crystal & symmetry & system & theory & bulk modulus B$_{0}$ [GPa] \\
\hline
Ba2BiH2 & I4/mmm & - & r²SCAN+rVV10 & 31 \\
Th3P4-type Th$_{3}$Sb$_{4}$ & - & - & DFT (r2SCAN) & 82 \\
Ni$_{15}$Sm$_{6}$Sb$_{10}$ & P6$_{3}$/m & - & r²SCAN+rVV10 & 123 \\
VO$_{2}$F & Cc & - & DFT (r2SCAN) & 31 \\
Hf$_{2}$ZnS$_{4}$ & Fd$\bar{3}$m & - & DFT (r2SCAN) & 98 \\
FeBeSiO$_{4}$ & R3 & - & r²SCAN+U & 155 \\
CaN$_{4}$ & I4/mmm & - & DFT (r2SCAN) & 61 \\
IrRhCo$_{4}$ & P4/mmm & - & DFT (r2SCAN) & 228 \\
SnBeO$_{3}$ & Cmcm & - & DFT (r2SCAN) & 175 \\
Al$_{2}$MoW$_{2}$Si$_{4}$ & C222 & - & DFT (r2SCAN) & 208 \\
Y4NiRh2Pd & R-3m & - & DFT (PBEsol) & 109 \\
CaGeSI & P$\bar{3}$m1 & - & r²SCAN+rVV10 & 27 \\
Nb12Ge3Sb & Fm-3 & - & DFT (r2SCAN) & 182 \\
Li15Al2N2 & P3m1 & - & DFT (r2SCAN) & 24 \\
NiLaPO & P4/nmm & - & DFT (r2SCAN) & 103 \\
Mo$_{3}$MgBaO$_{8}$ & P6$_{3}$mc & - & r²SCAN+U & 94 \\
Fe3Ag3Au2 & P4/mmm & - & DFT (r2SCAN) & 131 \\
Zr3N12Te4 & P4/nbm & no spin & DFT (r2SCAN) & 156 \\
Ti$_{3}$N$_{3}$F & P4/mmm & - & DFT (r2SCAN) & 243 \\
Cd11Ge2Te11 & Pmm2 & - & r²SCAN+rVV10 & 43 \\
Zn$_{3}$TiSi & P4/nmm & - & DFT (r2SCAN) & 117 \\
Ga$_{3}$Fe$_{2}$N$_{5}$ & I$\bar{4}$m2 & - & DFT (PBEsol) & 222 \\
HfCrAsO$_{6}$ & P$\bar{3}$1c & - & r²SCAN+U & 235 \\
Al$_{4}$Na$_{4}$Si$_{19}$ & I$\bar{4}$3m & - & DFT (r2SCAN) & 75 \\
AlCuSeS & I2$_{1}$2$_{1}$2$_{1}$ & - & DFT (r2SCAN) & 80 \\
WGeSi & P4/nmm & - & DFT (PBEsol) & 201 \\
PtHo$_{2}$BaO$_{5}$ & Pnma & - & DFT (r2SCAN) & 121 \\
Y$_{2}$LaSr$_{2}$Se$_{4}$I$_{2}$ & P$\bar{3}$m1 & - & r²SCAN+rVV10 & 36 \\
VTaO$_{5}$ & Pnma & - & r²SCAN+D4 & 121 \\
GeSi$_{9}$C$_{10}$ & Pmm2 & - & DFT (r2SCAN) & 224 \\
Nb$_{3}$Sb$_{2}$Te$_{5}$ & I$\bar{4}$3m & - & DFT (r2SCAN) & 98 \\
ZrCaO$_{2}$ & P6$_{3}$/mmc & - & DFT (r2SCAN) & 172 \\